FePd15Sn4 in P4/mmm was studied in DFT (r2SCAN), where its principal component of the electric field gradient at the iron site equals 0.69 ×10²¹ V/m² and its η of the EFG at Fe equals 0.00.
Y6GaBi2 in P-62m was studied in r²SCAN+rVV10, where its principal component of the electric field gradient at the gallium site equals -7.91 ×10²¹ V/m², its η of the EFG at Ga equals 0.00, its magnitude of e²qQ/h at the Ga site equals 32.7 MHz, its highest nuclear quadrupole resonance frequency of gallium equals 16.4 MHz, its principal component of the electric field gradient at the bismuth site equals 0.63 ×10²¹ V/m² and its η of the EFG at Bi equals 0.00.